DFT results

amorphous-phase InGaZnO₄, In atom (bonded to 6 O; 3.24 Å from the defect) at interstitial H (charge -1; as a hydroxyl; nearest metals In at 2.4 Å, Zn at 2.5 Å, Ga at 2.6 Å, Zn at 2.9 Å and In at 3.0 Å)
functional: DFT (r2SCAN)
remark: such values missed their lab check, which had only other elements; a learned potential made the glass; the structure isn't a minimum in HSE06; it may ionize in a larger cell; metals trap two of the electrons, and in HSE06 such forms are almost never as stable as charge +1; the sign means little, as η is near 1
quadrupole coupling C_Q of ¹¹⁵In: -193 MHz
field-gradient asymmetry η: 0.98